Within SG4, an Au-on-Cu substitution (next to 2 Al, 6 Cu, 2 Nb and 2 Ta) in TaNbCu3Al3 [P4mm] (1 out of 12) is found to have a D(E) averaged from about 0.4 eV below to about 0.4 eV above EF of 0.553 states/eV per atom.
Ta5WMo6 [Immm] was studied in AM05+U, where its D(E) averaged from about 0.4 eV below to about 0.4 eV above EF equals 0.638 states/eV per atom.
Within r2SCAN+rVV10, an Ag-on-Ir substitution (next to 2 Fe, 8 Ir and 2 Pt) in FeIr6Pt [P4/mmm] (1 out of 24) is found to have a D(E) averaged from about 0.4 eV below to about 0.4 eV above EF of 0.998 states/eV per atom, a spin polarisation of the electronic states near the Fermi level of 14.63 %, a M_tot per cell of 12.64 Bohr magnetons and a largest single-site spin moment (m_max) of 3.272 Bohr magnetons.
Hf5Ti2C3N4 [R3m] was studied in r²SCAN, where its D(E) averaged from about 0.4 eV below to about 0.4 eV above EF equals 0.266 states/eV per atom.
NiAs-type TiSe was studied in MS1, where its D(E) averaged from about 0.4 eV below to about 0.4 eV above EF equals 0.616 states/eV per atom.
Within HSE, neutral antisite Mo on the Te sublattice (site 4 of 7) in TiMo3STe7 [Pm] (24 atoms per supercell) is found to have a D(E) averaged from about 0.4 eV below to about 0.4 eV above EF of 0.380 states/eV per atom.
Within GGA-PBEsol, a neutral Ni vacancy (site 5 of 5) in VNi14Ga [P4/mmm] (32-atom cell) is found to have a D(E) averaged from about 0.4 eV below to about 0.4 eV above EF of 1.396 states/eV per atom, a spin polarisation of the electronic states near the Fermi level of -34.04 %, a M_tot per cell of 8.703 Bohr magnetons and a largest single-site spin moment (m_max) of 0.675 Bohr magnetons.
A Pt-on-Cu substitution in LaCu2Zn2 [I4/mmm] (1 out of 10) was studied in MS1, where its D(E) averaged from about 0.4 eV below to about 0.4 eV above EF equals 0.593 states/eV per atom.
A Ru-on-Ir substitution in SrIr2Ge2 [I4/mmm] (1 out of 10) was studied in HISS, where its D(E) averaged from about 0.4 eV below to about 0.4 eV above EF equals 0.202 states/eV per atom.
Br substituting for Te in LaYBiTe [R3m] (1 in 7) was studied in HSE, where its D(E) averaged from about 0.4 eV below to about 0.4 eV above EF equals 0.402 states/eV per atom.
CoSi4 [P3121] was studied in HSE (remark: doubtful: the average over energy may be far from the value at the Fermi level itself, and can even change the other way), where its D(E) averaged from about 0.4 eV below to about 0.4 eV above EF equals 0.178 states/eV per atom.
Within r2SCAN+SOC, an In-on-Sn substitution (site 1 of 4) in Sn2Si3 [Cm] (1 out of 12) is found to have a D(E) averaged from about 0.4 eV below to about 0.4 eV above EF of 0.086 states/eV per atom.
Within HSE, Ir13AuRh2 [Pmma] (middle dopant–dopant configuration) is found to have a D(E) averaged from about 0.4 eV below to about 0.4 eV above EF of 0.668 states/eV per atom.
TaNb6Co6 [R-3m] was studied in GGA-PBEsol, where its D(E) averaged from about 0.4 eV below to about 0.4 eV above EF equals 1.061 states/eV per atom, its VRH shear modulus G equals 108.2 GPa, its Hill-averaged Young's modulus equals 281.3 GPa, its elastic constant C11 equals 401.6 GPa, its elastic constant C12 equals 135.4 GPa and its elastic constant C13 equals 158.8 GPa.
Within r2SCAN+SOC, a neutral Zr-on-Ta antisite (site 1 of 3) in ZrTa5Mo6 [C2/m] (24-atom cell) is found to have a D(E) averaged from about 0.4 eV below to about 0.4 eV above EF of 0.967 states/eV per atom.
Ni12AgSn3 [P4/mmm] was studied in rev-vdW-DF2, where its D(E) averaged from about 0.4 eV below to about 0.4 eV above EF equals 1.083 states/eV per atom, its spin polarisation of the electronic states near the Fermi level equals -19.37 % and its largest single-site spin moment (m_max) equals 0.408 Bohr magnetons.
Ti2WNi [Cmmm] was studied in GGA-PBEsol, where its D(E) averaged from about 0.4 eV below to about 0.4 eV above EF equals 0.935 states/eV per atom, its VRH shear modulus G equals 62.63 GPa, its Hill-averaged Young's modulus equals 168.8 GPa, its Voigt-Reuss-Hill Poisson ratio ν_VRH equals 0.347, its isotropic aggregate VP equals 5.239 km/s and its polycrystalline transverse sound velocity equals 2.533 km/s.
Within r2SCAN-L, Ca6Pd5Ag [Cmmm] is found to have a D(E) averaged from about 0.4 eV below to about 0.4 eV above EF of 0.336 states/eV per atom.
Within HISS, a neutral vacant Ni site (12-fold site) in ZrNi12 [I4/mmm] (26 atoms per supercell) is found to have a D(E) averaged from about 0.4 eV below to about 0.4 eV above EF of 0.275 states/eV per atom, a spin polarisation of the electronic states near the Fermi level of 0.30 %, a M_tot per cell of 19.09 Bohr magnetons and a largest single-site spin moment (m_max) of 1.029 Bohr magnetons.
Within HSE, Y3N2 [R-3m] is found to have a D(E) averaged from about 0.4 eV below to about 0.4 eV above EF of 0.472 states/eV per atom.
Ag substituting for Mg in MgSc2Ni [P4/mmm] (1 in 8) was studied in HSE, where its D(E) averaged from about 0.4 eV below to about 0.4 eV above EF equals 0.546 states/eV per atom.
A neutral Bi vacancy in MgIn2Bi [P4/mmm] (32-atom cell) was studied in r²SCAN, where its D(E) averaged from about 0.4 eV below to about 0.4 eV above EF equals 0.454 states/eV per atom.
LaPt2Ni [C2/m] was studied in SOGGA, where its D(E) averaged from about 0.4 eV below to about 0.4 eV above EF equals 0.776 states/eV per atom, its spin polarisation of the electronic states near the Fermi level equals -4.89 % and its largest single-site spin moment (m_max) equals 0.171 Bohr magnetons.
Neutral antisite Zn on the Al sublattice (next to 4 Ag, 3 Al and 5 Zn) in Ag3Zn4Al4 [P-1] (33 atoms per supercell) was studied in optB88-vdW, where its D(E) averaged from about 0.4 eV below to about 0.4 eV above EF equals 0.308 states/eV per atom.